First-principles data

compound, symmetry, functional, r2SCAN-calculated gap in the absence of spin-orbit effects [eV]
KAg5Cl6, C2/m, r2SCAN meta-GGA, 2.00
Sb2Te2S, Pnma, r2SCAN meta-GGA, 0.29
HgThV2O8, I-4m2, r2SCAN meta-GGA, 3.00
K5IBr4, I4/mmm, r2SCAN meta-GGA, 4.68
NH4OCN, P4/nmm, r2SCAN meta-GGA, 5.25
RbPbClF2, Cmcm, r2SCAN meta-GGA, 4.76
Ba3CaP2Br2, Cm, r2SCAN meta-GGA, 1.54
Ba3GeO5, P-43m, r2SCAN meta-GGA, 2.91